Simulation summary

Ag2HgSnTe2S2 [C2], electrons in the conduction band | r2SCAN + spin-orbit coupling (remark: The undoped crystal's own electrons and holes change the coefficient by 10 μV/K or more up to 10¹⁸ per cm³ at 600 K and up to 10¹⁹ at 900 K, and the second set's often at heavier doping and lower temperature too. Those values hang on the gap, and on giving electrons and holes the same relaxation time. r2SCAN usually makes a gap too narrow. HSE06 gives these bands a gap of 0.58 eV) | max. power factor/τ (T = 300 K) 3.0 ×10¹⁰ W/(m K² s) | max. power factor/τ (T = 600 K) 11 ×10¹⁰ W/(m K² s) | max. power factor/τ (T = 900 K) 21 ×10¹⁰ W/(m K² s)
Na2TeO3 [P21/c], holes | r2SCAN + spin-orbit coupling | max. power factor/τ (T = 300 K) 6.9 ×10¹⁰ W/(m K² s) | max. power factor/τ (T = 600 K) 14 ×10¹⁰ W/(m K² s) | max. power factor/τ (T = 900 K) 19 ×10¹⁰ W/(m K² s)
NaLi2BP2O8 [P-1], holes | HSE06 + spin-orbit coupling | max. power factor/τ (T = 300 K) 6.4 ×10¹⁰ W/(m K² s) | max. power factor/τ (T = 600 K) 10 ×10¹⁰ W/(m K² s) | max. power factor/τ (T = 900 K) 11 ×10¹⁰ W/(m K² s)
AgCuAl2Se4 [I-42m], free holes | r2SCAN + spin-orbit coupling (remark: The undoped crystal's own electrons and holes change the coefficient by 10 μV/K or more up to 10¹⁸ per cm³ at 900 K, and the second set's often at heavier doping and lower temperature too. Those values hang on the gap, and on giving electrons and holes the same relaxation time. r2SCAN usually makes a gap too narrow. HSE06 gives these bands a gap of 1.68 eV) | max. power factor/τ (T = 300 K) 11 ×10¹⁰ W/(m K² s) | max. power factor/τ (T = 600 K) 32 ×10¹⁰ W/(m K² s) | max. power factor/τ (T = 900 K) 44 ×10¹⁰ W/(m K² s)
MgSnTeO6 [P321], electrons | r2SCAN + spin-orbit coupling | max. power factor/τ (T = 300 K) 2.4 ×10¹⁰ W/(m K² s) | max. power factor/τ (T = 600 K) 6.5 ×10¹⁰ W/(m K² s) | max. power factor/τ (T = 900 K) 12 ×10¹⁰ W/(m K² s)
Cd2Si2AsP3 [C2], electrons in the conduction band | r2SCAN + spin-orbit coupling | max. power factor/τ (T = 300 K) 7.0 ×10¹⁰ W/(m K² s) | max. power factor/τ (T = 600 K) 26 ×10¹⁰ W/(m K² s) | max. power factor/τ (T = 900 K) 54 ×10¹⁰ W/(m K² s)
TlLuS2 [R-3m], electrons in the conduction band | r2SCAN + spin-orbit coupling | max. power factor/τ (T = 300 K) 13 ×10¹⁰ W/(m K² s) | max. power factor/τ (T = 600 K) 34 ×10¹⁰ W/(m K² s) | max. power factor/τ (T = 900 K) 57 ×10¹⁰ W/(m K² s)
anti-Ruddlesden-Popper Ca4Sb2O, electrons in the conduction band | r2SCAN + spin-orbit coupling | max. power factor/τ (T = 300 K) 2.8 ×10¹⁰ W/(m K² s) | max. power factor/τ (T = 600 K) 9.1 ×10¹⁰ W/(m K² s) | max. power factor/τ (T = 900 K) 21 ×10¹⁰ W/(m K² s)
ScSbS3 [P2_1/m], free holes | r2SCAN + spin-orbit coupling (remark: The undoped crystal's own electrons and holes change the coefficient by 10 μV/K or more up to 10¹⁸ per cm³ at 900 K, and the second set's often at heavier doping and lower temperature too. Those values hang on the gap, and on giving electrons and holes the same relaxation time. r2SCAN usually makes a gap too narrow. HSE06 gives these bands a gap of 1.31 eV) | max. power factor/τ (T = 300 K) 3.8 ×10¹⁰ W/(m K² s) | max. power factor/τ (T = 600 K) 9.5 ×10¹⁰ W/(m K² s) | max. power factor/τ (T = 900 K) 15 ×10¹⁰ W/(m K² s)
GaF2 [C2/c], electrons in the conduction band | HSE06 + spin-orbit coupling | max. power factor/τ (T = 300 K) 3.1 ×10¹⁰ W/(m K² s) | max. power factor/τ (T = 600 K) 8.6 ×10¹⁰ W/(m K² s) | max. power factor/τ (T = 900 K) 16 ×10¹⁰ W/(m K² s)
Ag2GeSeS2 [Cmc2_1], electrons in the conduction band | r2SCAN + spin-orbit coupling (remark: The undoped crystal's own electrons and holes change the coefficient by 10 μV/K or more up to 10¹⁸ per cm³ at 900 K, and the second set's often at heavier doping and lower temperature too. Those values hang on the gap, and on giving electrons and holes the same relaxation time. r2SCAN usually makes a gap too narrow. HSE06 gives these bands a gap of 1.45 eV) | max. power factor/τ (T = 300 K) 1.5 ×10¹⁰ W/(m K² s) | max. power factor/τ (T = 600 K) 4.1 ×10¹⁰ W/(m K² s) | max. power factor/τ (T = 900 K) 7.0 ×10¹⁰ W/(m K² s)
KCdSb [P4/nmm], free holes | HSE06 + spin-orbit coupling | peak τ-scaled power factor σS²/τ at 600 K under the constraint abs(S) ≥ 100 μV K⁻¹ 14 ×10¹⁰ W/(m K² s) | peak τ-scaled power factor σS²/τ at 900 K under the constraint abs(S) ≥ 100 μV K⁻¹ 31 ×10¹⁰ W/(m K² s)
ordered Mg0.25Zn0.75O [Cm], electrons in the conduction band | r2SCAN + spin-orbit coupling | max. power factor/τ (T = 300 K) 2.0 ×10¹⁰ W/(m K² s) | max. power factor/τ (T = 600 K) 5.6 ×10¹⁰ W/(m K² s) | max. power factor/τ (T = 900 K) 10 ×10¹⁰ W/(m K² s)
Ba2PbUO6 [Fm-3m], electrons | HSE06 + spin-orbit coupling (remark: The electrons are so heavy that they may hop rather than move in bands, which the calculation assumes) | max. power factor/τ (T = 300 K) 0.87 ×10¹⁰ W/(m K² s) | max. power factor/τ (T = 600 K) 4.1 ×10¹⁰ W/(m K² s) | max. power factor/τ (T = 900 K) 9.5 ×10¹⁰ W/(m K² s)
ZnSnAsP [R3m], free holes | HSE06 + spin-orbit coupling | max. power factor/τ (T = 300 K) 8.4 ×10¹⁰ W/(m K² s) | max. power factor/τ (T = 600 K) 25 ×10¹⁰ W/(m K² s) | max. power factor/τ (T = 900 K) 43 ×10¹⁰ W/(m K² s)
Sn3GeTe4 [R3m], holes | r2SCAN + spin-orbit coupling (remark: The undoped crystal's own electrons and holes change the coefficient by 10 μV/K or more up to 10¹⁸ per cm³ at 300 K, up to 10¹⁹ at 600 K and up to 10¹⁹ at 900 K, and the second set's often at heavier doping and lower temperature too. Those values hang on the gap, and on giving electrons and holes the same relaxation time. r2SCAN usually makes a gap too narrow. HSE06 gives these bands a gap of 0.17 eV) | max. power factor/τ (T = 300 K) 23 ×10¹⁰ W/(m K² s) | max. power factor/τ (T = 600 K) 58 ×10¹⁰ W/(m K² s) | max. power factor/τ (T = 900 K) 92 ×10¹⁰ W/(m K² s)